Formula  Symmetry  System  Theory  Remark  Result
zinc-blende SiGe  -  nitrogen substitutional on silicon (NSi), an ordered alloy, in its lowest form at each charge  DD-r2SCAN  not checked against measurements  (+1/0) level relative to the valence band maximum 0.41 eV; ∂(ε(+1/0) − E_VBM)/∂P 3 meV/GPa; rate of change with pressure of E_C − E_T for the (+1/0) level -19 meV/GPa
alpha-quartz SiO2  P3221  F on O's site next to interstitial F, charge 0, atom: F with 1 Si at 1.59 Å, part of the defect, the lower in binding energy of 2 such  r2SCAN ΔSCF  such values missed their lab check, which had only other elements  F 1s core-level binding energy shift relative to substitutional F on the O site in charge state +1 -4.09 eV; initial-state contribution to the F 1s core-level shift relative to substitutional F on the O site in charge state +1 -4.24 eV; F 1s XPS shift due to final-state effects (referenced to fluorine substituting for oxygen in the +1 charge state) 0.15 eV
IrAl  Pm3̄m  Al lattice sites left vacant at random, 2.8 per 100 lattice sites, or 6% of the Al sites  r2SCAN on PBEsol geometries  -  electronic density of states at the Fermi energy, N(E_F) 0.091 states/(eV atom)
MIM structure with a monoclinic HfO₂(010) dielectric, TiN(001) electrodes and 3.7 × 10¹⁴ cm⁻² of excess O  -  N atom (bonded to 5 Ti at 2.02 to 2.13 Å; 2.7 Å from the defect's centre; 2.3 Å into the electrode from the electrode's outer plane) at Si on Ti's site (0.4 Å outside the electrode's outer plane) in a stack  LAK ΔSCF on r2SCAN geometries  atoms' shifts narrowly missed their lab check; one small model of the interface  N 1s chemical shift relative to the same atom in the absence of the defect -0.57 eV
Si-terminated NiSi₂(111) surface with one Si atom at 1.4 Å depth replaced by Pt  -  -  rev-vdW-DF2  this method missed its lab check on pure metals  Pt_Si defect formation energy with chemical potentials from solid Pt and solid Si -0.33 eV; segregation energy ΔE_seg referenced to a like site 4.6 Å beneath the surface (negative values favour this site) 0.31 eV
interstitial Cl in amorphous In-Ga oxide (In:Ga = 1:5)  -  mean over sites, Fermi level at the conduction band minimum, against ½Cl2  HISS  a learned potential made the glass; not checked against measurements  energy of formation for charge state -1 -1.26 eV
amorphous HfO2 with 6.7 OH per nm²  -  reaction O-[C4H12NSi]* + HfCpCl3 → O-Hf(C5H5)Cl2* + [C4H12NSi]Cl (HfCpCl3 = trichloro(cyclopentadienyl)hafnium) at a full inhibitor layer of bis(dimethylamino)dimethylsilane (bound by SiMe2(NMe2)2 + H* → SiC4H12N* + C2H7N; 1.7 per nm²), 1.19 nm² cell  HSE06-D3(BJ)//r2SCAN+rVV10  not checked against measurements; one patch of a glass that a learned potential made  ΔE_rxn (separated reactants → adsorbed products) 0.15 eV; net reaction energy with reactants and products at infinite separation 0.25 eV
MoO2(CH3C(O)CHC(CH2)O)(acac) adsorbed on Mo(321)  -  acac: acetylacetonate  r2SCAN+rVV10//rev-vdW-DF2  the same calculation in rev-vdW-DF2 missed its lab check  formation energy relative to Mo(s), CH₄(g), H₂O(g) and H₂(g) 2.96 eV
diamond cubic silicon  Fd3̄m  nitrogen-vacancy complex (NSi–VSi), in its lowest form at each charge  HSE06 hybrid DFT  the spin is unsure; it may have changed its form  defect level (0/-1) above E_v with -2% biaxial strain in the (001) plane, in the energetically preferred orientation 0.596 eV; CTL (0/-1) from the valence band edge at -1% strain, [110] uniaxial loading, most favourable orientation 0.694 eV
amorphous Al₂O₃ with 7.2×10¹⁴ OH/cm²  -  MoO2Cl2 adsorbed on a full inhibitor layer of hexafluoroacetylacetone (enol) (bound by Hhfac + OH* → C5HO2F6* + H2O; 2.7 per nm²), less one molecule per cell,, 1.11 nm² cell  rev-vdW-DF2//r2SCAN+rVV10  not checked against measurements; one patch of a glass that a learned potential made; the slab has a lower form  molecular adsorption energy (negative if bound) -0.48 eV
hydrogenated amorphous silicon, with 10% H (modelled as H12Si108)  -  reaction Si-Si + H2O → Si-OH + H-Si of one molecule with one Si-Si bond, at one 2.34 Å bond picked as typical, with the attacked Si bonded to 4 Si, and the leaving Si to 4 Si at angles of 106°, 106° and 109° to the bond  rev-vdW-DF2 on r2SCAN+rVV10 geometries  barely checked against measurements; a learned potential made the glass; other bonds change too; probably about 0.2 eV too low, to judge by coupled cluster on molecules; the highest of 2 saddles; a higher saddle may lie on the way  barrier to reaction from the molecule's energetically most favourable state beside the bond 0.81 eV
tungsten  Im3̄m  interstitial boron (Bᵢ)  RPBE + defect scattering theory  spin-orbit coupling would change it  residual resistivity per atomic percent in the dilute limit 6.71 μΩ cm per at.%
bare Co(0001)  -  surface Co atom (bonded to H and 9 Co; level with the adsorbate-free surface's top heavy atom; one of 2 alike) beside reacted SiH(NMe2)3 (split into C6H18N3Si (on Co) and H (on Co)), coverage 1.19 per nm²  RPBE ΔSCF on r2SCAN+rVV10 geometries  its lab check passed, but had no case like this; its calibration, in a metal, may not carry over; other products may be lower; about the mean of a spin-split line  Co 2p3/2 binding energy (referenced to the Fermi level, calibrated to one measured line) 778.15 eV
amorphous In-Ga-Zn-O (In:Ga:Zn = 1:2:1)  -  In atom (neighbours O at 2.08, 2.11, 2.13, 2.15 and 2.19 Å; nearest metal Ga at 3.14 Å; 5.27 Å from the defect) at an O vacancy (charge +1; the missing O was bonded to 2 Ga and 1 Zn; nearest metals Zn at 1.8 Å, Ga at 1.9 Å, Ga at 2.3 Å, Ga at 2.9 Å and Ga at 3.6 Å)  r2SCAN meta-GGA  not checked against measurements; a learned potential made the glass; this method's Ga and In couplings were 30 to 70% too small in two measured radicals; the isotropic part lacks core polarization; this form is never the stable one in HSE06  isotropic ¹¹⁵In HFCC 156 MHz; ¹¹⁵In hyperfine coupling tensor principal component (smallest in magnitude) 150 MHz; ¹¹⁵In hyperfine coupling tensor principal component (intermediate in magnitude) 150 MHz; principal value of A(¹¹⁵In) with the largest magnitude 168 MHz
gas-phase reaction Nb(OEt)5 → NbH(OEt)4 + MeCHO  -  -  PBE0-D3(BJ)  not checked against measurements  reaction enthalpy at 298 K 187.5 kJ mol⁻¹; molar reaction entropy Δ_rS_m at 298 K and 1 bar 182 J/(mol K)
amorphous In-Ga-Zn-O (In:Ga:Zn = 1:1:2)  -  O atom (of a hydroxyl; neighbours Zn at 2.14 Å (which has 5 O), In at 2.18 Å (6 O), In at 2.37 Å (6 O); H at 0.967 Å; 0.97 Å from the defect) at interstitial H (charge +1; as a hydroxyl; nearest metals Zn at 2.5 Å, Zn at 2.6 Å, In at 2.7 Å, In at 2.8 Å and Ga at 2.9 Å)  r2SCAN with a full core hole  such values missed their lab check; a learned potential made the glass; includes a lasting rearrangement of the glass  O K-edge onset energy relative to that of the same atom in the defect-free cell 1.64 eV; O K-edge XAS centroid shift vs. the same atom in the defect-free structure 1.04 eV